Calculated properties

1. the gas-phase dissociative electron attachment e⁻ + GaH2I → GaHI⁻ + H: ωB97M-V//ωB97X-D3(BJ) (remark: not checked against measurements) thermochemical reaction threshold ΔE(0 K) 1.02 eV
2. cubic indium sesquioxide, diffusion of In-site Zn via In vacancies, path: the lowest for long-range travel, charge -4: DFT-HSE06 (remark: the pair may not be bound; a rival form or path lies close; not checked against measurements) migration volume (positive if pressure raises the barrier) 4.1 Å³, strain derivative of the migration barrier for biaxial strain in the (001) plane (tensile positive), minimum over orientations -119 meV/%, maximum ∂Em/∂ε_biax over orientations, (001) plane, tensile strain positive 95 meV/%, minimum strain derivative of the migration barrier over orientations, uniaxial stress along [110] (tensile strain positive) -77 meV/%, (∂Em/∂ε)_max over orientations, uniaxial stress along [110], tension positive 77 meV/%
3. ZrO2 in the tetragonal P42/nmc structure with Y replacing 6.25% of the cations, charge-balanced by vacancies on 1.56% of the O sites, epitaxial constraint: polar phase (001), biaxial strain -2%, orientation of lowest energy for this phase, 1 SQS, Zr30Y2O63: DFT (LDA) (remark: not checked against measurements) shortest pseudocubic lattice parameter 4.931 Å, length of the middle pseudocubic axis 5.081 Å, longest pseudocubic lattice constant 5.116 Å
4. amorphous InGaZnO4 quenched at 3 K/ps, In atom (with a share of the trapped electrons; neighbours O at 2.14, 2.18 and 2.29 Å; nearest metal In at 2.84 Å; 3.81 Å from the defect) at an O vacancy holding one H (charge -1; as H on metal; the missing O was bonded to 1 In, 1 Ga and 2 Zn; nearest metals Zn at 1.6 Å, Zn at 1.9 Å, Ga at 2.2 Å, In at 2.6 Å and Ga at 3.0 Å): HSE06 ΔSCF on r²SCAN geometries (remark: not checked against measurements; a learned potential made the glass; metals trap two of the electrons, and in HSE06 such forms are almost never as stable as charge +1; without the cell's charged background, about 0.2 eV higher per unit of positive charge) In 3d chemical shift in binding energy, referenced to the average of all In sites in the defect-free film -0.33 eV
5. polar orthorhombic (Pca21) Hf0.5Zr0.5O2 with Sc on 6.25% of the cation sites and W on 3.12% of the cation sites, stress-free, one quasi-random Zr15Hf14Sc2WO64 cell, single domain, axis 1 the long one and 3 along the polarization as counted from fluorite: r²SCAN+rVV10 (remark: not checked against measurements) piezoelectric constant e33 -1.58 C/m², piezoelectric constant e31 -1.93 C/m², piezoelectric constant e32 -1.73 C/m², piezoelectric constant e15 -0.30 C/m², piezoelectric constant e24 0.66 C/m²
6. reaction Al(CH3CH(CH2)CH3)3* → Al(CH3CH(CH2)CH3)2* + CH3CH(CH2)CH3* on Al-terminated θ-CuAl2(001): optB88-vdW//rev-vdW-DF2 (remark: this method puts whole depositions too far uphill) energy of reaction with all species adsorbed separately -0.27 eV
7. gaseous MoBr2(CO)3⁺, doublet, cation of: dibromotricarbonylmolybdenum: ωB97X-D3(BJ) centre-to-ligand Mo–Br distance 2.353 Å, center-to-ligand d_min(Mo–C) 2.090 Å, maximum centre-to-ligand Mo–C distance 2.141 Å, angle between two Mo–Br bonds 136 °, minimum Br-Mo-C angle 89 °, largest Br–Mo–C bond angle 112 °
8. the gas-phase reaction Al(N(CH3)2)I2 → AlHI2 + CH3NCH2: r²SCAN+rVV10//PBE0-D3(BJ) (remark: the same calculation in ωB97M-V missed its lab check on main-group barriers; the saddle lies below the separated products) activation enthalpy at 298 K (one step) 147.8 kJ mol⁻¹
9. the aqueous cleavage of the Si-F bond of Si(OH)F2-F by water (helped by HF), 3 further explicit waters, etchant at 1 mol/L, an alternative to the lowest path found, associative path: PBE0-D3(BJ)/SMD//B3LYP-D4 (remark: this method missed its lab check) Gibbs free energy barrier at 25 °C (largest rise from the reactants or any preceding minimum) 55.8 kJ mol⁻¹
10. the reaction CH3CH2OH* + I* → CH3CH2O* + HI* on Cu(111): r²SCAN+rVV10//rev-vdW-DF2 (remark: the same calculation in rev-vdW-DF2 missed its lab check; only an estimate, as no saddle converged) reaction barrier referenced to the separately adsorbed reactants 1.70 eV
11. electron-impact ion-pair formation from gas-phase SOBr2 giving SOBr⁺ and Br⁻: CCSD(T)//ωB97X-D3(BJ) (remark: not checked against measurements) thermochemical reaction threshold ΔE(0 K) 7.62 eV
12. the gas-phase reaction Al(OiPr)3 + NH3 → Al(NH2)(OiPr)2 + iPrOH: transition-state theory on ωB97M(2)//PBE0-D3(BJ) (remark: not checked against measurements; the saddle lies below the separated products; the reactants first form a complex; the barrier from the reactants' complex may be much higher) log10 k_eff (s⁻¹) per molecule at 100 Pa co-reactant pressure and 200 °C 4.9, log10 k_eff (s⁻¹) per molecule at 100 Pa co-reactant pressure and 300 °C 4.8, log10 k_eff (s⁻¹) per molecule at 100 Pa co-reactant pressure and 400 °C 4.5
13. F-43m GaAs containing 3.4×10²⁰ cm⁻³ of Si_As defects (1.56% of As sites), neutral dopants in a periodic supercell, undoped r2SCAN lattice parameters, without SOC: TASK on r²SCAN geometries (remark: the same calculation in HSE06 missed its lab check) ΔEBM (pristine host, rigid-band model, equal hole density) 0.284 eV, rigid-band optical mass of the undoped host at the same hole density 0.385 m_0, ħω_p (unscreened, undoped host in the RBA, equal hole density) 1.11 eV
14. Si2N2O in Cmc21, Zn on Si's site, charge +1, spin 3/2, about C1 symmetry, nucleus: O with 2 Si at 1.61 to 1.64 Å, 3.57 Å from the atom with the most spin: DFT-HSE06 (remark: not fully relaxed) spin-up minus spin-down p occupation in the atom's PAW sphere 0.022 electrons
15. wurtzite AlN alloyed with Ca and V at 16.7% and 8.33% of the cation sites, respectively, σ = 0, monodomain, single SQS configuration, Al36Ca8V4N48: DFT (LDA) (remark: the same calculation in r2SCAN+rVV10 missed its lab check) piezoelectric strain constant d33 10.9 pm/V, piezoelectric strain constant d31 -4.3 pm/V, piezoelectric strain constant d15 -5.3 pm/V, d33,f (clamped film, along c) 6.92 pm/V
16. (2×1) Si(100) with H on every dimer atom, one each, plus 0.8 adsorbed HCl per nm², simulation cell with a 1.18 nm² cross-section parallel to the surface: r²SCAN+rVV10 (remark: a rebuilt layer, which a real surface needn't reach) q_H from Bader charge analysis, averaged over added H with 1 Si in the first coordination shell -0.67 e, average H–Si distance for added H with 1 bonded Si neighbours 1.493 Å
17. In-doped wurtzite AlN with In on 16.7% of cation sites, (0001) layer biaxially strained by 0%, one Al40In8N48 quasirandom cell, no configurational averaging: r²SCAN+rVV10 V/N_cation 22.22 Å³, ratio of the c to the a lattice parameter 1.608, average internal cell parameter u, in units of c 0.3806, mean biaxial stress (tension positive) -0.1 GPa
18. neutral Sb atom interacting with a neutral Hg atom in vacuum, vs. Ecm, classical scattering on the repulsive part of V(r), lowest state found: scalar-relativistic CCSD(T) (remark: not checked against measurements) momentum-transfer cross section at 100 eV 5.87 Å², momentum-transfer cross section at 300 eV 3.91 Å²
19. O vacancy with two H inside, in non-crystalline Ga2O3, electron chemical potential at the CBM, 8 sampled sites that can bind excess electrons: DFT-r2SCAN (remark: a learned potential made the glass; not checked against measurements) proportion of sites with equilibrium charge state 0 50 %, proportion of sites with equilibrium charge state +2 50 %
20. hydroxylated m-HfO2(-111) (2.3 terminal OH nm⁻², 2.3 bridging OH nm⁻²), reaction O-H* + HfCp2Me2 → O-Hf(C5H5)2Me* + CH4 (first ligand exchange), cell cross-section 1.31 nm² parallel to the surface: HSE06-D3(BJ)//r²SCAN+rVV10 (remark: not checked against measurements) ΔE_ads before reaction (negative if bound) -1.37 eV, reaction energy with both reactants and products at infinite separation -2.72 eV, energy of the separated products relative to the separated reactants, at the best site found -2.90 eV, E_rxn with the gaseous product still adsorbed, relative to the separated reactants -3.09 eV, energy needed to release the adsorbed product into the gas phase 0.37 eV
21. anatase TiO2:Al (2 Al replacing Ti, 1 O vacancy, 24-formula-unit cell), stress-free, lowest-energy arrangement identified: HSE06 on r²SCAN+rVV10 geometries (remark: the same calculation in r2SCAN+rVV10 missed its lab check; these methods wrongly put other TiO2 phases below rutile) relative phase energy E − E(rutile) -94.6 meV per formula unit
22. gaseous SnCl3(NEtMe), name: trichloro(ethylmethylamido)tin: r²SCAN-D4//ωB97X-D3(BJ) (remark: not checked against measurements) IP_vert 8.65 eV, electron affinity (vertical) 0.58 eV, EA_adiab 2.10 eV, vertical detachment energy (VDE) of the anion 3.12 eV
23. an isolated pair of neutral C and Ni atoms, lowest electronic state found, relative to the separate atoms: scalar-relativistic PBE0 (remark: not checked against measurements) interaction energy at a separation of 0.1 Å 11826.3 eV, interaction energy at a separation of 0.125 Å 8220.2 eV, interaction energy at a separation of 0.15 Å 5964.3 eV, interaction energy at a separation of 0.2 Å 3389.2 eV, interaction energy at a separation of 0.25 Å 2080.8 eV, interaction energy at a separation of 0.3 Å 1365.0 eV
24. gaseous SiCl2BrI, name: bromodichloroiodosilane: ωB97M-V//ωB97X-D3(BJ) (remark: not checked against measurements) EA_adiab 1.33 eV, vertical detachment energy (VDE) of the anion 2.80 eV
25. glassy Si4O5N2, reaction Si-O + HF → Si-F + H-O of one molecule with one Si-O bond, single typical site: bond length 1.59 Å, Si under attack with 4 O neighbors, departing O with 2 Si neighbors and a bond angle of 128°: transition-state theory on r²SCAN+rVV10 (remark: not checked against measurements; a learned potential made the glass; the attacked bond doesn't fully break; a higher saddle may lie on the way; no tunnelling or back reaction) common logarithm of the preexponential factor A in s⁻¹ (T = 25 °C, zero-point contribution included) 12.9, log10 rate coefficient (s⁻¹, molecule already at the bond, 400 °C) 0.8, reaction rate per bond at 400 °C in equilibrium with a gas reservoir at 1 bar (log10 of the value in s⁻¹) -2.9, common logarithm of the preexponential factor A in s⁻¹ (T = 400 °C, zero-point contribution included) 12.3, log10 rate coefficient (s⁻¹, molecule already at the bond, 900 °C) 5.5, reaction rate per bond at 900 °C in equilibrium with a gas reservoir at 1 bar (log10 of the value in s⁻¹) 0.7
26. perovskite GdScO3, (001) film at -2% biaxial strain, space group P21/m, pseudocubic axes a ≤ b, single domain at 0 K and fixed strain: r²SCAN+rVV10 with PBEsol's Born charges and ε∞ (remark: not checked against measurements) effective dielectric constant perpendicular to the film plane over a ±1 MV/cm field range 26.3, out-of-plane induced polarization at 1 MV/cm 2.24 μC cm⁻², stored energy density at an out-of-plane field of 1 MV/cm 1.12 J/cm³
27. wurtzite AlN in P63mc, As on N's site, charge +2, spin 1, about Cs symmetry, nucleus: Al with 3 N at 1.84 to 1.86 Å and 1 As at 2.31 Å, 2.31 Å from the atom with the most spin: DFT-HSE06 (remark: the isotropic part lacks core polarization) aluminum-27 A-tensor principal value closest to zero -8.16 MHz, ²⁷Al principal hyperfine constant Aii (middle in magnitude) -11.9 MHz, largest-magnitude principal value of the ²⁷Al hyperfine tensor -12.1 MHz
28. the gas-phase dissociative electron attachment e⁻ + InMe(CF3) → InMe⁻ + CF3: B2GP-PLYP-D3(BJ)//ωB97X-D3(BJ) (remark: not checked against measurements) thermochemical reaction threshold ΔE(0 K) 0.99 eV
29. cassiterite (tin(IV) oxide), As hopping between interstitial positions, path: the lowest for long-range travel, charge +3: DFT-HSE06 (remark: depends on the cell's size; a rival form or path lies close; not checked against measurements) minimum eigenvalue of ΔPij = Pij(saddle) − ⟨Pij(ground state)⟩, averaged over orientations, P being the elastic dipole tensor (positive for expansion) -18.8 eV, ΔP2 (ΔP1 ≤ ΔP2 ≤ ΔP3), principal values of the saddle-point elastic dipole minus the orientation-averaged ground-state dipole, positive = expansive 7.0 eV, largest principal value of the saddle-point elastic dipole tensor relative to the orientationally averaged ground-state dipole tensor (positive for lattice expansion) 19.1 eV
30. monoclinic (P21/c) HfO2 with Sr on 3.12% of the cation sites and compensating vacancies on 1.56% of the O sites, clamped to the polar phase's (111) plane at +1% biaxial strain, in its own lowest orientation, one quasi-random Hf31SrO63 cell: HSE06 on r²SCAN+rVV10 geometries (remark: not checked against measurements) energy relative to the polar orthorhombic Pca2_1 film 44.0 meV per formula unit
31. gaseous ZnF, name: zinc monofluoride: ωB97X-D3(BJ) interatomic distance d(Zn-F) 1.792 Å
32. HfO2 in the tetragonal P42/nmc structure with Ca replacing 6.25% of the cations, charge-balanced by vacancies on 3.12% of the O sites, epitaxial constraint: polar phase (001), biaxial strain -2%, orientation of lowest energy for this phase, 1 SQS, Hf30Ca2O62: r²SCAN+rVV10 (remark: not checked against measurements; the tetragonal cell is distorted, and is tetragonal only on average) ⟨ε∞⟩ 4.64